DFT results

DFT (r2SCAN) run on Pd6AuAl [P4/mmm] finished: field gradient Vzz (Au) = 2.40 ×10²¹ V/m², field gradient's asymmetry (Au) = 0.00, quadrupole coupling size (Au) = 31.8 MHz, highest NQR line (Au) = 15.9 MHz